Simulation summary

* InGaZnO₄ (amorphous), Ga atom (neighbours O at 1.79, 1.83 and 1.88 Å; H at 1.64 Å; nearest metal Ga at 2.94 Å; 1.64 Å from the defect) at an O vacancy holding one H (charge -1; as H on metal; the missing O was bonded to 1 In, 2 Ga and 1 Zn; nearest metals Zn at 1.8 Å, Ga at 2.2 Å, Ga at 2.4 Å, In at 2.5 Å and Ga at 2.9 Å): r²SCAN (remark: such values missed their lab check; a learned potential made the glass; it may ionize in a larger cell; metals trap two of the electrons, and in HSE06 such forms are almost never as stable as charge +1; includes a lasting rearrangement of the glass) ⁷¹Ga quadrupolar coupling constant C_Q 19.4 MHz, asymmetry parameter of the nuclear quadrupole interaction 0.52